DFT results

r2SCAN with semicore states run on InGaZnO4 with an amorphous structure, O atom (bonded to 2 In and 1 Zn at 1.91 to 2.10 Å), quenched, defect-free, sample ID 1 (remark: such values missed their lab check; a learned potential made the glass) finished: ¹⁷O quadrupole coupling constant (C_Q) = 5.49 MHz